crystal & case & functional & remark & transition-state energy relative to the gas-phase reactant [eV] \\
\hline
reaction Rh(C2H4)2(Cp)* → Rh(C2H4)(Cp)* + C2H4* on Rh(211) precovered with 11.2 H per nm² & slab area 1.78 × 10⁻¹⁴ cm² per cell & optB88-vdW//rev-vdW-DF2 & the same calculation in rev-vdW-DF2 missed its lab check on clean surfaces' barriers; further bonds break past the saddle & -2.03 \\
(CH$_3$)$_3$CNH$_2$* → (CH$_3$)$_3$CNH* + H* step on Mo(110) with a PhCH3 precoverage of 1.1 nm⁻² & slab area 1.75 × 10⁻¹⁴ cm² per cell & r2SCAN+rVV10//rev-vdW-DF2 & the same calculation in rev-vdW-DF2 missed its lab check on clean surfaces' barriers; any barrier to entering the layer is left out & -0.68 \\
surface reaction CH$_3$CH$_2$I_ads → C$_2$H$_5$_ads + I_ads on Ru(0001) with 4.9 × 10¹⁴ cm⁻² of preadsorbed I & slab area 1.02 × 10⁻¹⁴ cm² per cell & optB88-vdW//rev-vdW-DF2 & the same calculation in rev-vdW-DF2 missed its lab check on clean surfaces' barriers; any barrier to entering the layer is left out; further bonds break past the saddle & -0.51 \\